Calculated properties

Formula, Symmetry, Case, Theory, Remark, Result
Al(N(CH3)2)F* → AlF* + N(CH3)2* on the Al/Ir-terminated IrAl(110) surface, -, -, harmonic transition-state theory on rev-vdW-DF2, this method missed its lab check on barriers, "log10 k_fwd (s⁻¹) at 200 °C 4.5; log10 k_fwd (s⁻¹) at 300 °C 5.9; log10 k_fwd (s⁻¹) at 400 °C 6.9; 300 °C reverse rate constant per site at unit coverages, log10(k/s⁻¹) 9.9"
hydroxylated m-HfO2(001) surface at a bridging OH coverage of 7.6 nm⁻², -, "band of the O-H stretch of hydrogen-bonded OH bonded to two Hf (3 modes per cell) at the reacting site before the step O-H* + HfCl4 → O-HfCl3* + HCl, 1.1 nm² per periodic cell", PBEsol, "not checked against measurements; rough, from few k-points", in-plane infrared intensity I_x + I_y per cell 4000 km/mol
amorphous InGaZnO4 quenched at 270 K/ps, -, "In atom (neighbours O at 2.01, 2.06, 2.14, 2.26, 2.36 and 2.51 Å; nearest metal Ga at 3.01 Å; 5.23 Å from the defect) at an O vacancy (charge +1; the missing O was bonded to 2 Ga and 1 Zn; nearest metals Ga at 1.8 Å, Ga at 2.0 Å, Zn at 2.5 Å, Zn at 3.1 Å and In at 3.3 Å)", r²SCAN, not checked against measurements; a learned potential made the glass; this method's Ga and In couplings were 30 to 70% too small in two measured radicals; the isotropic part lacks core polarization; this form is never the stable one in HSE06, ¹¹⁵In isotropic hyperfine coupling constant 39.2 MHz; smallest-magnitude principal value of the ¹¹⁵In hyperfine tensor 38.2 MHz; second-strongest principal hyperfine coupling to the indium-115 nucleus 38.5 MHz; largest-magnitude principal value of the ¹¹⁵In hyperfine tensor 40.9 MHz
the gas-phase reaction cyclo[CH(SiCl3)CHCHCHCH] → Cp + SiCl3, -, -, a collision-limit estimate on CCSD(T)//PBE0-D3(BJ) with Lindemann falloff, not checked against measurements, upper-limit log10 k (k in s⁻¹) at 300 °C with 100 Pa of N2 as bath gas -9.3
adsorbate-free W(110) against non-crystalline Si3N4 with 4.3 NH2 and 4.3 NH per square nanometre, -, "initial uptake of HfCl4 after the inhibitor benzenethiol (100 Pa; a layer with a one-molecule gap in each cell wherever it stays), precursor supplied at 10 Pa", transition-state theory on r²SCAN+rVV10 (no better than guessing on published processes), "this method missed its lab check on sticking probabilities; first steps on ideal surfaces, not a film's selectivity; one patch of a glass that a learned potential made; the slab has a lower form; this approach missed its lab check on selectivity; uptake on Si3N4 may be too high; uptake on W(110) may be too high", "lg of the substrate-to-substrate uptake rate ratio, W(110) divided by Si3N4, T = 150 °C 0.0; lg of the substrate-to-substrate uptake rate ratio, W(110) divided by Si3N4, T = 250 °C 0.0; lg of the substrate-to-substrate uptake rate ratio, W(110) divided by Si3N4, T = 350 °C 0.0"
Hg, R-3m, r2SCAN-optimized geometry, PBEsol + Boltzmann transport with a constant relaxation time, the same calculation in r2SCAN missed its lab check on Hall coefficients for a constant mean free path; the lattice has imaginary phonons at 295 K in one or more functionals, "low-field ordinary Hall constant at 295 K for a field applied along the a direction (positive if hole-like) -0.793 ×10⁻¹⁰ m³/C; 295 K low-field ordinary Hall coefficient (B along c, electrons negative, holes positive) -0.631 ×10⁻¹⁰ m³/C; low-field ordinary Hall constant at 295 K, averaged over field directions (positive if hole-like) -0.739 ×10⁻¹⁰ m³/C"
gaseous PH2(iPr)⁺, -, "doublet, cation of: isopropylphosphine", ωB97X-D3(BJ), -, Hirshfeld charge q(P) 0.51 e; Hirshfeld charge of each terminal hydrogen attached directly to the central phosphorus 0.09 e; Hirshfeld charge q(iPr) 0.32 e; Hirshfeld spin population on the P atom 0.79; Hirshfeld ρ_s per terminal H at the central P 0.04; Hirshfeld spin population on the isopropyl ligand 0.14
"amorphous Si3N4 film surface with NH2 and NH site densities of 4.3 and 4.3 nm⁻², respectively", -, "reaction N-H* + HfCl4 → N-HfCl3* + HCl at a full inhibitor layer of hexafluoroacetylacetone (enol) (bound by Hhfac + NH2* → C5HO2F6* + NH3; 1.7 per nm²), less one molecule per cell,, in-plane cell area 1.16 nm²", r²SCAN+rVV10, not checked against measurements; its edge-sharing tetrahedra may be unusually reactive; one patch of a glass that a learned potential made; the slab has a lower form, overall energy change of reaction from isolated reactants to isolated products -0.18 eV
Langmuir–Hinshelwood step MoO2Br2* + SiH3* → MoO2Br* + SiH3Br* on Mo(111), -, -, harmonic transition-state theory on RPBE//rev-vdW-DF2, "only an estimate, as no saddle converged", "log10 of the forward reaction rate per site in s⁻¹ at unit coverages and 200 °C -6.6; log10 of the forward reaction rate per site in s⁻¹ at unit coverages and 300 °C -2.9; log10 of the forward reaction rate per site in s⁻¹ at unit coverages and 400 °C -0.3; 300 °C reverse rate constant per site at unit coverages, log10(k/s⁻¹) 7.9"
wurtzite Al0.75Sc0.25N with Be on 8.33% of the cation sites and O on 8.33% of the anion sites, -, "unstressed, disorder represented by a single Al32Sc12Be4N44O4 quasirandom cell", LDA, -, static dielectric constant perpendicular to c at fixed strain 9.41; ε_∥(0) for E ∥ c at fixed strain 12.78
gas-phase negative ion formation via e⁻ + InF(NH2)2 → In(NH2)2 + F⁻, -, -, r²SCAN-D4//ωB97X-D3(BJ), not checked against measurements, 0 K thermochemical limit for the reaction 1.50 eV
dissociation of adsorbed WOBr3 into adsorbed WBr3 and O on W(110), -, -, harmonic transition-state theory on r²SCAN+rVV10//rev-vdW-DF2, "the same calculation in rev-vdW-DF2 missed its lab check on barriers; a bond is so stretched that an adsorbate may be little more than its pieces; the barrier may be far too high, as the path may not begin at the reactant's lowest pose; no saddle, as the path falls straight to the products; a reactant or product has no intact minimum; further bonds break past the saddle", log10 k_fwd (s⁻¹) at 200 °C 8.6; log10 k_fwd (s⁻¹) at 300 °C 9.3; log10 k_fwd (s⁻¹) at 400 °C 9.8
polar Pca2₁ HfO2 containing Yb on 12.5% of cation sites together with compensating O-site vacancies on 3.12% of O sites, -, "σ = 0, Hf28Yb4O62 SQS (one configuration), homogeneous P reversal through P4_2/nmc", r²SCAN, the same calculation in r2SCAN+rVV10 missed its lab check; real films switch at far lower fields, "ideal coercive field from the steepest point of the switching energy profile, forward 10.2 MV/cm; intrinsic coercive field for backward switching, from the steepest slope of the energy path 3.7 MV/cm"
H-covered Ge(110), -, "reaction SiH2Cl2(g) + H* → SiHCl2* + H2(g) (exchange with a surface group; the two bonds swap partners) at a surface Ge atom, 1.36 nm² cell", ωB97M-V//r²SCAN+rVV10, not checked against measurements, "activation energy from the adsorbed state 2.51 eV; transition state energy with respect to the isolated reactants 2.23 eV; E_a,rev (from adsorbed products) 2.61 eV; overall energy barrier including desorption (largest rise from any state to a later one) 2.51 eV"
amorphous In-Zn oxide (In:Zn = 1:1), -, H on metal at an O vacancy holding two H (charge 0), LAK on r²SCAN geometries, "such values missed their lab check, which had only other elements; a learned potential made the glass; some sites include a lasting rearrangement of the glass", ²H C_Q magnitude (mean of 8 sites) 0.062 MHz; min abs(C_Q) for ²H over 8 sites 0.040 MHz; ²H C_Q magnitude (max. of 8 sites) 0.094 MHz; 1σ dispersion in the magnitude of C_Q (e²qQ/h) for ²H over 8 sites 0.016 MHz
Ga dangling bond (back-bonds to two As and one O) near Al2O3 on In0.5Ga0.5As(001) with a cation-terminated surface, -, "0.5 Å into the In0.5Ga0.5As from interface 1, the upper cation-terminated (001) face of In0.5Ga0.5As against Al2O3, total charge +1, reaction: Ga-H + H in a bond of the channel → bare Ga + H2", r²SCAN + transition-state theory with a kT/h prefactor, one path at one site in one model; the bonds that change differ from those named; the products have a lower arrangement; not checked against measurements, zero-point-corrected log10 of the reverse reaction rate in s⁻¹ at 125 °C -0.2; zero-point-corrected log10 of the reverse reaction rate in s⁻¹ at 400 °C 5.4